rhombohedral cerium monoxide (CeO) (R3m, rhombohedral), P = 9 GPa by DFT (PBEsol) (remark: not the ground state) => volume change -7.954 %